{"formula": "LaLuO3 (lanthanum lutetium oxide)", "sg": "P3m1", "case": "-1.6% isotropic strain within the (0001) plane", "xc": "DFT-PBEsol", "lowest optical phonon frequency at Γ (imaginary shown as negative) [cm⁻¹]": 100.5}
{"formula": "2H-SiC", "sg": "P63mc", "case": "+2.4% biaxial strain in the (10-10) plane", "xc": "PET-MAD-S 1.6 (machine-learned potential)", "lowest optical phonon frequency at Γ (imaginary shown as negative) [cm⁻¹]": 261.5}
{"formula": "Ni7 Pd1 Si8", "sg": "Cm", "xc": "MACE-MPA-0 (machine-learned potential)", "lowest optical phonon frequency at Γ (imaginary shown as negative) [cm⁻¹]": 91.07}
{"formula": "hcp titanium", "xc": "vdW-DF-C09", "lowest optical phonon frequency at Γ (imaginary shown as negative) [cm⁻¹]": 126.7}
{"formula": "Nb1 Si4 Ta2 Ti1", "sg": "Pmm2", "xc": "PET-OMAD-S (machine-learned potential)", "lowest optical phonon frequency at Γ (imaginary shown as negative) [cm⁻¹]": 59.39}
{"formula": "hexagonal-diamond Ge", "sg": "P63/mmc", "case": "+3% shear strain between [1-100] and [0001]", "xc": "DFT-PBE", "lowest optical phonon frequency at Γ (imaginary shown as negative) [cm⁻¹]": 52.06}
{"formula": "B2 Cd1 Hf1 O6", "sg": "R-3", "xc": "MACE-MPA-0 (machine-learned potential)", "lowest optical phonon frequency at Γ (imaginary shown as negative) [cm⁻¹]": 115.8}
{"formula": "In2 Lu1 O6 Sc1", "sg": "I-42m", "xc": "SevenNet-l3i5+D3(BJ) (machine-learned potential)", "lowest optical phonon frequency at Γ (imaginary shown as negative) [cm⁻¹]": -322.4}
{"formula": "Ni3 Pt1 Ru4", "sg": "P4/mmm", "xc": "PET-OMat-S (machine-learned potential)", "lowest optical phonon frequency at Γ (imaginary shown as negative) [cm⁻¹]": 103.4}
{"formula": "rhombohedral silver bismuth selenide", "case": "uniaxial strain ∥ [11-20]: +3.6%", "xc": "MACE-MPA-0 (machine-learned potential)", "lowest optical phonon frequency at Γ (imaginary shown as negative) [cm⁻¹]": 38.94}
{"formula": "Ba2ZrTiO6", "sg": "Fm-3m", "xc": "PET-OMat-S+D3(BJ) (machine-learned potential)", "lowest optical phonon frequency at Γ (imaginary shown as negative) [cm⁻¹]": 114.3}
{"formula": "Ba2BiNbO6", "sg": "P4/mmm", "xc": "MACE-MPA-0 (machine-learned potential)", "lowest optical phonon frequency at Γ (imaginary shown as negative) [cm⁻¹]": -255.9}
{"formula": "wurtzite aluminium phosphide", "case": "in the GaP lattice", "experiment": "unstrained AlP (cubic, F-43m): electronic permittivity 7.6", "xc": "DFT-PBE", "lowest optical phonon frequency at Γ (imaginary shown as negative) [cm⁻¹]": 105.5, "average high-frequency dielectric constant": 8.202}
{"formula": "rock-salt lithium chloride", "sg": "Fm-3m", "case": "+1.6% isotropic strain within the (110) plane", "experiment": "unstrained LiCl (Fm-3m): electronic permittivity 2.75, refractive index 1.662 (at 589 nm, 298 K)", "xc": "DFT-PBEsol", "lowest optical phonon frequency at Γ (imaginary shown as negative) [cm⁻¹]": 173.2, "average high-frequency dielectric constant": 3.050, "long-wavelength index of refraction (isotropic average)": 1.746}
{"formula": "C5 Mo1 Ti4", "sg": "R-3m", "xc": "GFN1-xTB (tight binding)", "lowest optical phonon frequency at Γ (imaginary shown as negative) [cm⁻¹]": 89.42}
{"formula": "TaW", "sg": "Cmmm", "case": "+1.5% uniaxial strain along [100]", "xc": "PET-OMAD-S (machine-learned potential)", "lowest optical phonon frequency at Γ (imaginary shown as negative) [cm⁻¹]": 125.9}
{"formula": "Sn2Si5Ge7", "sg": "Imm2", "case": "Imm2 order with 29% unlike pairs", "xc": "GFN1-xTB (tight binding)", "lowest optical phonon frequency at Γ (imaginary shown as negative) [cm⁻¹]": 20.93}
{"formula": "Ag1 Mg4 Ni3", "sg": "Cmmm", "xc": "PET-OMat-S (machine-learned potential)", "lowest optical phonon frequency at Γ (imaginary shown as negative) [cm⁻¹]": 75.68}
{"formula": "Ca2 H6 Os1", "sg": "Fm-3m", "case": "-1% isotropic strain within the (110) plane", "xc": "DFT-PBEsol", "lowest optical phonon frequency at Γ (imaginary shown as negative) [cm⁻¹]": 174.0}
{"formula": "Pb2 Te3 Zn1", "sg": "I-4m2", "xc": "PET-MAD-S 1.6 (machine-learned potential)", "lowest optical phonon frequency at Γ (imaginary shown as negative) [cm⁻¹]": -31.97}
{"formula": "ordered Hg0.5Zn0.5S0.5Se0.5", "sg": "R3m", "xc": "Stillinger-Weber (force field)", "lowest optical phonon frequency at Γ (imaginary shown as negative) [cm⁻¹]": 74.98}
{"formula": "w-boron nitride", "sg": "P6_3mc", "case": "-1.5% isotropic strain within the (0001) plane", "xc": "PET-OMat-S (machine-learned potential)", "lowest optical phonon frequency at Γ (imaginary shown as negative) [cm⁻¹]": 462.6}
{"formula": "Cd2ZnTe3", "sg": "Imm2", "case": "+1.5% uniaxial strain along [001]", "xc": "bond-order (force field)", "lowest optical phonon frequency at Γ (imaginary shown as negative) [cm⁻¹]": 60.43}
{"formula": "α-GeTe", "sg": "R3m", "xc": "DFT (LDA)", "lowest optical phonon frequency at Γ (imaginary shown as negative) [cm⁻¹]": 77.72}